r2SCAN gives a (0001)-oriented surface of Mn3Ir [No. 194] (terminated by Mn3Ir over Mn3Ir) a surface energy per unit area of 1.76 J m⁻².